First-principles data

bare Cu(111) substrate, ordered monolayer of the thiol C7H8S (R-SH → RS* + ½ H2, R = benzyl), grafting density 4.55 molecules/nm², 2 per simulation cell by optB88-vdW on rev-vdW-DF2 geometries (remark: not checked against measurements; without the metal adatoms that real thiolates bind) => reaction energy per molecule relative to the uncoated surface and gas-phase molecules (negative = favorable) -1.71 eV
bare α-Al2O3(0001) slab, ordered monolayer of the thiol C11H22S (R-SH → RS* + H*, R = undec-10-enyl, H* on a surface anion), grafting density 3.41 molecules/nm², 2 per simulation cell by optB88-vdW on rev-vdW-DF2 geometries (remark: not checked against measurements) => reaction energy per molecule relative to the uncoated surface and gas-phase molecules (negative = favorable) -2.63 eV